Computed values

HISS gives Cr7Ge [Pm-3] (-2% biaxial strain in the (111) plane) a cell volume per atom of 11 Å³/atom. r2SCAN predicts that Au2 Co1 In1 Pd1 [P3m1] (-1% uniaxial strain along [0001]) has a magnetic moment of 0.0 μB per atom. PBEsol gives Cd1 Pb4 S3 Se2 [I4/mmm] (+2.4% uniaxial strain along [001], other dimensions held) (remark: doubtful: the gap is so narrow that the bands may be crossed or inverted) a theoretical lowest direct band-gap energy E_dir of 0.414 eV. HSE06 gives Na2ScTiSe4 [P2/m] a maximum local spin moment of 0.894 μ_B. PBEsol gives RuRh3Co2 [P3m1] a magnetic moment of 0.5 μB per atom. HSE06+D3 gives CH4 [I-43m] (at 1.5 GPa) a mean nearest-neighbor separation of 1.087 Å, a shortest C–neighbor distance in the first coordination shell of 1.087 Å and a longest C bond length in the first coordination shell of 1.087 Å. r2SCAN predicts that Fe1 Nb2 Ta3 [Cmmm] (no spin) has a cell volume per atom of 17 Å³/atom. r2SCAN predicts that Mn2Pd5Cu [I4/mmm] has a magnetic moment of 1.2 μB per atom. MACE-MPA-0+D3(BJ) (machine-learned potential) predicts that MgVF6 [C2/m] (-2% biaxial strain in the (100) plane) has an energy difference ΔE with respect to the unstrained lattice of 3.272 meV/atom and a mean biaxial stress (tension positive) of -1.845 GPa. SevenNet-l3i5 (machine-learned potential) predicts that Mn5 S6 [P-31c] (remark: not the ground state) has a G_Hill of 26.65 GPa, a polycrystalline Young's modulus (Hill) of 69.58 GPa, a C11 of 87.36 GPa, a C12 of 37.96 GPa, a C13 of 40.61 GPa and a C33 of 134.6 GPa. PBEsol gives Hg1 Pb5 Se3 Te3 [P3m1] a hole effective mass (harmonic mean over directions) of 0.316 m_e. r2SCAN predicts that Ca2BiI [P4/mmm] has a lowest ω_opt(Γ) (< 0 if imaginary) of 43.48 cm-1.